Computed values

Within DFT-r2SCAN, NiRh3 (P63/mmc) is found to have a density of 11.57 g/cm³, an energy above competing phases of 25 meV/atom, a cohesive energy of 5.22 eV/atom and a states at Fermi level of 0.95 per eV per atom.
SeTa<sub>2</sub> (P4/nmm) was studied in DFT-r2SCAN, where its shear modulus equals 36 GPa and its Young's modulus equals 90 GPa.
Within DFT-HSE06, Ac2MgHfTe6 (P21/c) is found to have a calculated least direct gap of 1.58 eV.
Within DFT-r2SCAN, a MnTe<sub>6</sub>Ti<sub>3</sub>(11-23) slab (R-3) is found to have a work function of 4.83 eV.